First-principles data

compound & symmetry & system & functional & remark & result \\
\hline
tetragonal WSe$_{3}$ (tungsten triselenide) & #130 & - & TPSS & - & calculated band gap 0.44 eV \\
BaCdF4 & R-3m & - & r²SCAN & doubtful & hole mass (harmonic mean over directions) 3.443 m_e \\
orthorhombic BaC$_{8}$ & #70 & - & RPBE & - & density of states within about 0.4 eV of the Fermi level 0.192 states/eV per atom \\
Co3NiSi4 & R3 & +1.5% biaxial strain in the (0001) plane, other dimensions held & GGA-PBEsol & - & mean distance to the nearest neighbour 2.326 Å; shortest distance from Si to its first shell of neighbours 2.321 Å; longest distance from Si to its first shell of neighbours 2.774 Å \\
trigonal Zr$_{3}$Mn$_{8}$Si & #156 & -1.2% uniaxial strain along [0001] & CHGNet 0.3.0 (machine-learned potential) & - & volume 13.6 Å³ per atom \\
orthorhombic MgCdZn$_{2}$O$_{4}$ & #25 & -3% biaxial strain in the (100) plane & RPBE & - & hole mass (harmonic mean over directions) 0.674 m_e \\
tetragonal CrMoO$_{6}$ & #123 & on the lattice of WMoO6 & GGA-PBEsol & - & net magnetic moment 0.04 μB per atom \\
In2Ga2AlAs5 & R3m & -2% uniaxial strain along [1-100] & PET-MAD-S 1.6 (machine-learned potential) & - & energy relative to the unstrained cell 2.619 meV/atom; uniaxial stress, positive in tension -1.698 GPa \\